DFT results

Compound; Symmetry; Functional; Result
Zn4CuPt3Ba2; No. 115; r2SCAN; "quadrupole coupling size (Cu) 29.5 MHz; highest NQR line (Cu) 14.7 MHz"
Zn3Sr4Si5; No. 187; r2SCAN; "shear modulus 38.3 GPa; Young's modulus 93.1 GPa; Poisson ratio 0.21; density 4.02 g/cm³; hydrostatic bulk modulus 53.6 GPa; universal anisotropy index 0.05"